DFT results

Q: What does PBEsol on r2SCAN+rVV10 geometries give for an unsupported 6-cation-layer ZrO2 (100) slab cleaved from the antipolar Pbca phase (indexing cell 10.1 × 5.3 × 5.1 Å, biaxial strain: +1.5%, adsorbates: none) (remark: not checked against measurements)?
A: The surface energy (mean of both faces, relative to the equally strained crystal) is 1.63 J/m², the energy relative to the bulk monoclinic (P21/c) phase without strain is 533.2 meV per cation, the energy of the equally strained crystal that it was cut from relative to the bulk monoclinic (P21/c) phase without strain is 65.3 meV per cation and the magnitude of the difference between its faces' vacuum levels is 0.00 eV.

Task: estimate the one-shot HSE06 on r2SCAN+rVV10 orbitals and geometries result for an isolated slab with 6 metal-atom layers built from bulk P21/c HfO2 in the (001) orientation (each surface carrying 1 added NH3 per 26 Å²) (remark: not checked against measurements).
Answer: surface energy (mean of both faces, relative to the crystal and free NH3 at 0 K) 0.84 J/m², energy relative to the bulk monoclinic (P21/c) phase and free NH3 at 0 K 230.1 meV per cation and energy change from the bare film (per NH3 taken up, negative if favorable) -1.280 eV

Task: estimate the r2SCAN+rVV10 result for an isolated slab with 5 metal-atom layers built from bulk P21/c Hf0.5Zr0.5O2 in the (101) orientation (alternating Hf/Zr atomic layers, clean surfaces) (remark: not checked against measurements).
Answer: surface energy (mean of both faces) 1.99 J/m², energy relative to the bulk monoclinic (P21/c) phase 1024.2 meV per cation and magnitude of the difference between its faces' vacuum levels 0.70 eV